DFT results

Crystal & Case & Theory & Remark & Result \\
\hline
amorphous Al2O3 with 7.2 OH per nm² & reaction O-H* + MoO2Cl2 → O-MoO2Cl* + HCl at a full inhibitor layer of (dimethylamino)dimethyl(octyl)silane (bound by SiMe2(nOct)(NMe2) + H* → SiC10H23* + C2H7N; 2.7 per nm²), 1.11 nm² cell & r2SCAN+rVV10 & an unconfirmed saddle; one patch of a glass that a learned potential made; the slab has a lower form & reacting H-Cl distance at the transition state 1.47 Å; reacting Mo-O distance at the transition state 2.10 Å; reacting O-H distance at the transition state 1.34 Å; reacting Mo-Cl distance at the transition state 3.03 Å \\
TiN (100), bare & Mo(CO)6 adsorbed on a full inhibitor layer of CF3COOH (bound by CF3COOH → C2O2F3* + ½ H2; 5.6 per nm²), surface cell area 1.78 nm², p = 10 Pa & transition-state theory on optB88-vdW//r2SCAN+rVV10 & not checked against measurements; with estimated vibrations & log10 of the equilibrium fractional coverage by the intact molecule, ignoring reactions (250 °C) -9.0 \\
Cu(111) (clean surface) & reaction Rh(acac)3 → C15H20O6Rh* + H* (by C-H scission; Rh(acac)3 = tris(acetylacetonato)rhodium), simulation cell cross-section 1.48 nm² & optB88-vdW//r2SCAN+rVV10 & r2SCAN+rVV10 missed its lab check on barriers & transition-state energy (relative to the separated reactants) 0.22 eV \\
amorphous TiO2 with 4.1 OH per nm² & reaction O-H* + Ru(EtCp)(dmpd) → O-Ru(EtCp)* + Hdmpd (Ru(EtCp)(dmpd) = (2,4-dimethylpentadienyl)(ethylcyclopentadienyl)ruthenium), 1.46 nm² cell, gas at 10 Pa & transition-state theory on optB88-vdW//r2SCAN+rVV10 & r2SCAN+rVV10 missed its lab check on sticking probabilities; a lower path may exist; one patch of a glass that a learned potential made & log10 of the reaction probability per collision (250 °C) -0.1 \\
amorphous Si2N2O (1.7 NH2/nm², 3.4 OH/nm², 3.4 NH/nm²) & reaction N-H* + Ru(PhEt)(Et-chd) → N-Ru(PhEt)(Et-chd·H)* (Ru(PhEt)(Et-chd) = (1-ethyl-1,4-cyclohexadiene)(ethylbenzene)ruthenium), surface cell area 1.18 nm², p = 10 Pa & transition-state theory on optB88-vdW//r2SCAN+rVV10 & r2SCAN+rVV10 missed its lab check on sticking probabilities; a lower path may exist; its edge-sharing tetrahedra may be unusually reactive; one patch of a glass that a learned potential made; the product can fall back, so it assumes a further step that takes 1 s; the slab has a lower form; with estimated vibrations & log10 of the net rate per site in s⁻¹, ignoring competing reactions (150 °C) -18.3; log10 of the net rate per site in s⁻¹, ignoring competing reactions (250 °C) -17.9; log10 of the net rate per site in s⁻¹, ignoring competing reactions (350 °C) -17.6; log10 of the net rate per site in s⁻¹, ignoring competing reactions (450 °C) -17.4 \\
OH-terminated amorphous HfO2 (6.7 OH nm⁻²) & reaction [C6H6N]* + Hf(NO3)4 → NO3* + [C6H6N]Hf(NO3)3 at a full inhibitor layer of aniline (bound by aniline + OH* → C6H6N* + H2O; 4.2 per nm²), surface cell area 1.19 nm², p = 10 Pa & transition-state theory on HSE06-D3(BJ)//r2SCAN+rVV10 & not checked against measurements; from a constrained structure, not a true saddle; one patch of a glass that a learned potential made; the true top may be higher; with estimated vibrations & log10 of the net rate per site in s⁻¹, ignoring competing reactions (150 °C) -19.0; log10 of the net rate per site in s⁻¹, ignoring competing reactions (250 °C) -16.1; log10 of the net rate per site in s⁻¹, ignoring competing reactions (350 °C) -14.1 \\
a-SiO2 with a Si-CH3 coverage of 4.1 nm⁻² & (1-ethyl-1,4-cyclohexadiene)(ethylbenzene)ruthenium adsorbed, surface cell area 1.45 nm², p = 10 Pa & transition-state theory on ωB97M-V//r2SCAN+rVV10 & not checked against measurements; one patch of a glass that a learned potential made; the slab may have a lower form & log10 of the equilibrium fractional coverage by the intact molecule, ignoring reactions (250 °C) -7.1 \\
native oxide of Co metal (wurtzite CoO(0001) model, 5.7 bridging OH groups per nm²) & reaction C2H5O* → C2H4O + H* at a full inhibitor layer of ethanol (bound by EtOH + OH* → C2H5O* + H2O; 5.7 per nm²), simulation cell cross-section 1.40 nm² & optB88-vdW//r2SCAN+rVV10 & r2SCAN+rVV10 missed its lab check on layers' densities and losses; this method nearly closes the oxide's gap & reaction energy (to the adsorbed products) 1.02 eV; reaction energy (to the separated products) 1.86 eV; desorption energy of the gaseous product 0.84 eV \\
0.25 ML O(hcp)/Ru(0001) in the (2×2) phase & MoCl5 adsorbed, simulation cell cross-section 1.01 nm² & r2SCAN+rVV10 & not checked against measurements & molecular adsorption energy (negative if bound) -4.25 eV \\
W(110) (clean surface) & reaction [C6H5N]H* + LaCp3 → [C6H5N]La(C5H5)2* + CpH (LaCp3 = tris(cyclopentadienyl)lanthanum) at a full inhibitor layer of aniline (bound by aniline → C6H6N* + ½ H2; 2.7 per nm²), simulation cell cross-section 1.48 nm² & rev-vdW-DF2//r2SCAN+rVV10 & not checked against measurements & transition-state energy (relative to the separated reactants) 0.56 eV; activation barrier (from the adsorbed state) 1.55 eV; reaction energy (from the separated reactants to the adsorbed products) 0.00 eV; reaction energy (from the separated reactants to the separated products) 0.60 eV \\
a-Si3N4 with 4.3 NH2/nm² and 4.3 NH/nm² & reaction N-H* + MoCl5 → N-MoCl4* + HCl at a full inhibitor layer of butyltrihydroxysilane (bound by Si(nBu)(OH)3 + NH2* → SiC4H11O3* + NH3; 3.4 per nm²), simulation cell cross-section 1.16 nm² & rev-vdW-DF2//r2SCAN+rVV10 & not checked against measurements; a higher saddle may lie on the way; from a constrained structure, not a true saddle; its edge-sharing tetrahedra may be unusually reactive; its electronic state is in doubt; one patch of a glass that a learned potential made; the slab has a lower form & activation barrier (from the adsorbed state) 3.06 eV \\
Si(100)-(2×1) with H-Si-Si-H surface dimers (one H per dimer atom) & reaction Si-H* + Hf(OiPr)4 → Si-Hf(OiPr)3* + iPrOH (Hf(OiPr)4 = tetraisopropoxohafnium), simulation cell cross-section 2.36 nm² & HSE06-D3(BJ)//r2SCAN+rVV10 & r2SCAN+rVV10 missed its lab check on barriers & activation barrier (from the adsorbed state) 1.06 eV; transition-state energy (relative to the separated reactants) 0.12 eV \\
Pt(111) (clean surface) & tetrakis(dimethylamido)hafnium adsorbed on a full inhibitor layer of butylphosphonic acid (bound by BuPO3H2 → PC4H10O3* + ½ H2; 4.8 per nm²), less one molecule per cell,, simulation cell cross-section 1.67 nm² & r2SCAN+rVV10 & the reference layer relaxed to a lower form & shortest distance from the molecule's Hf to an inhibitor's O 2.39 Å; height of the precursor's Hf above the undisturbed layer's top heavy atom 2.3 Å; net Bader charge of the adsorbed molecule 0.61 e \\
bare Mo(110) & reaction Mo(MeCp)(CO)2(NO) → O* + C8H7MoNO2* (Mo(MeCp)(CO)2(NO) = dicarbonyl(methylcyclopentadienyl)(nitrosyl)molybdenum) at a full inhibitor layer of aniline (bound by aniline → C6H6N* + ½ H2; 2.6 per nm²), 1.54 nm² cell, gas at 10 Pa & transition-state theory on optB88-vdW//r2SCAN+rVV10 & not checked against measurements; a spectator ligand has slipped on or left its metal; other bonds change too; the inhibitors move aside, over an unknown barrier; the product can fall back, so it assumes a further step that takes 1 s; with estimated vibrations & log10 of the net rate per site in s⁻¹, ignoring competing reactions (150 °C) -1.6; log10 of the net rate per site in s⁻¹, ignoring competing reactions (250 °C) -3.5; log10 of the net rate per site in s⁻¹, ignoring competing reactions (350 °C) -5.8 \\
rutile SnO2(110) bearing 4.7 on-top (terminal) OH and 4.7 bridging OH per square nanometre & reaction O-H* + MoCl5 → O-MoCl4* + HCl, simulation cell cross-section 1.29 nm² & optB88-vdW//r2SCAN+rVV10 & r2SCAN+rVV10 missed its lab check on barriers; other bonds change too; sensitive to the slab's thickness; the saddle may be that of another motion & transition-state energy (relative to the separated reactants) -1.15 eV \\
hydroxylated hexagonal La2O3(0001) (10.0 OH/nm²) & reaction MoO2Cl2 → MoO2Cl* + Cl* at a full inhibitor layer of butanethiol (bound by BuSH + OH* → C4H9S* + H2O; 5.8 per nm²), simulation cell cross-section 1.20 nm² & r2SCAN+rVV10 & not checked against measurements; includes a rearrangement of the surface; other bonds change too; the slab has a lower form; the surface has many forms, and lower ones may exist & reaction energy (from the separated reactants to the adsorbed products) 0.86 eV \\